Calculated properties

[PW91] ordered W₀.₇₅Mo₀.₂₅ (space group C2/m), Immm-ordered: cell volume per atom = 16 A^3/atom
[PBE] Y-Ni-Bi compound YNiBi (space group F4̄3m), using the YPdBi cell parameters: lowest q = 0 optical phonon frequency ν_opt (minus sign if imaginary) = 113.6 cm^-1
[rSCAN] CdPbSSe (space group Cm): hole eff. mass (directional harmonic avg.) = 0.724 m0
[PBEsol] Ni-Cu compound NiCu₃ (space group Cmme): enthalpy of formation = 0.1 eV/atom
[LDA] cesium potassium tungsten fluoride CsKWF₆ (space group F4̄3m): cell volume per atom = 17 A^3/atom
[LDA] In4TeSe2S (space group P3m1): cell volume per atom = 28 A^3/atom
[PET-OMat-S (machine-learned potential)] lanthanum nickel zinc antimonide La₂NiZnSb₄ (space group P4̄m2): cell volume per atom = 25 A^3/atom
[RPBE] rock-salt NiO, using the MnO cell parameters: maximum site-projected spin moment = 1.622 μ_B; vs experiment: unstrained NiO (Fm-3m): ordered moment 2 μB (for Ni, bulk)
[LDA] HfZr₃CN₃ (space group P3m1): density of states N(E) averaged over approximately EF ± 0.2 eV = 0.270 states/eV per atom
[PBEsol] ordered Hg₀.₅Zn₀.₅Te (space group R3m), (112̄0) plane strained biaxially by +2%, remaining dimensions unchanged: strain energy = 7.578 meV atom⁻¹, average in-plane normal stress (+ tensile, − compressive) = 1.928 GPa
[PW91] manganese gallium sulfide MnGa₂S₄, free-standing 2D crystal: calculated energy band gap = 0.0 eV
[PBE] sodium fluoride Na₂F (space group P3̄m1): lowest q = 0 optical phonon frequency ν_opt (minus sign if imaginary) = 104.8 cm^-1
[MACE-MPA-0 (machine-learned potential)] yttrium scandium indium nitride YSc₄In₃N₈ (space group Pm): lowest q = 0 optical phonon frequency ν_opt (minus sign if imaginary) = 90.30 cm^-1
[SevenNet-0 (machine-learned potential)] potassium lithium tantalum oxide KLiTa₂O₆ (space group R32) (remark: without LO-TO splitting): highest optical phonon frequency at Γ = 912 cm^-1
[PBE] NaCl-type MgTe: density ρ = 4.727 g/cc, ⟨dNN⟩ = 2.988 Å, a = 5.976 Å, d_min(Mg–any atom) = 2.988 Å; vs experiment: MgTe (wurtzite, P63mc): density 3.85 g/cm³
[PBEsol] lead fluoride PbF₂ (space group P2₁2₁2₁): calculated energy band gap = 4.1 eV; vs experiment: PbF2 (CaF2 type, Fm-3m): band gap 5.0 eV (approximate)
[PET-MAD-S 1.6 (machine-learned potential)] Hf (space group P6/mmm): isotropic shear modulus μ (Hill approximation) = 65.84 GPa, E_VRH = 159.5 GPa, elastic constant C11 = 188.9 GPa, elastic constant C12 = 65.98 GPa, elastic constant C13 = 26.05 GPa, elastic constant C33 = 213.9 GPa; vs experiment: Hf (hcp, P63/mmc): shear modulus 56 GPa (polycrystal, 298 K); Hf (hexagonal, P63/mmc): Young's modulus 138 GPa (298 K)
[GW (G₀W₀@PBE)] ordered Si₀.₅Ge₀.₅O₂ (space group Cmmm): calculated minimum direct band gap = 5.023 eV
[PBE] yttrium niobium oxide YNbO₄ (space group I4̄m2), (100) plane strained biaxially by +2.4%, remaining dimensions unchanged: calculated minimum direct band gap = 2.229 eV; vs experiment: unstrained YNbO4 (C2/c): band gap 4.1 eV
[PET-OMat-S (machine-learned potential)] Ti2Hf2VN5 (space group I4mm): cell volume per atom = 10 A^3/atom
[PW91] titanium tantalum carbide Ti₃Ta₅C₄ (space group P3m1), uniaxial strain ε = -1.5% along [0001] (remark: doubtful: the average over energy may be far from the value at the Fermi level itself, and can even change the other way): density of states N(E) averaged over approximately EF ± 0.4 eV = 0.617 states/eV per atom
[PBE] lead titanium tin oxide PbTi₂SnO₆ (space group P4/mmm), pressurized to 1.5 GPa: cell volume per atom = 12 A^3/atom
[LDA] sodium copper vanadium nitride NaCuVN₂ (space group P4̄m2): density of states N(E) averaged over approximately EF ± 0.2 eV = 0.413 states/eV per atom, spin polarisation near the Fermi level = 4.82 %, maximum site-projected spin moment = 0.740 μ_B
[PET-OMat-S (machine-learned potential)] Ta-Co-Cu-Al compound TaCoCuAl (space group P4mm): isotropic shear modulus μ (Hill approximation) = 73.69 GPa, E_VRH = 192.6 GPa, elastic constant C11 = 233.3 GPa, elastic constant C12 = 120.3 GPa, elastic constant C13 = 143.6 GPa, elastic constant C33 = 215.9 GPa